Computed values

* orthorhombic Ti3Sn, -1.5% (001) biaxial strain: HSE calculated band gap 0.00 eV
* Li2C2N2SeS (space group P1), P1 order with 67% unlike pairs: DFT-LDA calculated band gap 4.01 eV